Computed values

HSE06 hybrid DFT run on ZnSiF6 in R-3 finished: calculated least direct gap = 8.77 eV, calculated band gap with spin-orbit coupling = 8.60 eV
r2SCAN meta-GGA run on La2ZnRuO6 in R-3 finished: site moments (Ru) = 1.15 μB, site moments (O) = 0.07 μB
r2SCAN+rVV10 run on Cs3BaPb2Br9 in P-3m1 finished: volume = 43.5 Å³/atom
r2SCAN meta-GGA run on ScZnGa in P63mc finished: wavelength (dip in reflectance) = 390 nm, reflectance (dip in reflectance) = 43 %
r2SCAN meta-GGA run on Tl2Ca2O5 in Cmc21 finished: distance to the next valence band = 0.00 eV
r2SCAN meta-GGA run on Ag3AuZn2 in C2/m finished: mean interband ε2 from 800 to 2500 nm = 37
r2SCAN meta-GGA run on Ba5Os2O9Br2 in P63/mmc finished: sizes of spin moments (with spin-orbit coupling, Os) = 1.01 μB
r2SCAN+rVV10 run on Tl3PuCl6 in P21/c finished: site moments (Pu) = 4.70 μB
r2SCAN+U run on MnP4O11 in P21/c finished: electron effective mass = 0.56 m_e
r2SCAN meta-GGA run on VNiSb in P4/nmm finished: magnetic moment = 0.00 μB/atom
r2SCAN meta-GGA run on SrCu3 in P63/mmc finished: electrons per atom (filled shells, Cu 3d) = 9.8, band centre from the Fermi level (filled shells, Cu 3d) = -2.97 eV
r2SCAN meta-GGA run on CaHf2Pd9 in P4/mmm finished: mean Bader charge (Ca) = 1.32 e, mean Bader charge (Hf) = 1.85 e, mean Bader charge (Pd) = -0.56 e
r2SCAN meta-GGA run on FeCoNi2 in I4/mmm finished: site moments (Fe) = 3.01 μB, site moments (Co) = 1.88 μB, site moments (Ni) = 0.74 μB
r2SCAN meta-GGA run on NiPtSn in P21/m finished: formation energy = -0.30 eV/atom
r2SCAN+rVV10 run on GeN2I2 in C2/m finished: field gradient Vzz (Ge) = 0.36 ×10²¹ V/m², field gradient's asymmetry (Ge) = 0.10, quadrupole coupling size (Ge) = 1.71 MHz, highest NQR line (Ge) = 0.285 MHz, field gradient Vzz (N) = -11.5 ×10²¹ V/m², field gradient's asymmetry (N) = 0.00
r2SCAN meta-GGA run on Li2CuP2O7 in C2/c finished: elastic constant (C11) = 164 GPa, elastic constant (C12) = 38.2 GPa, elastic constant (C13) = 45.1 GPa, elastic constant (C22) = 69.9 GPa, elastic constant (C23) = 49.6 GPa, elastic constant (C33) = 68.4 GPa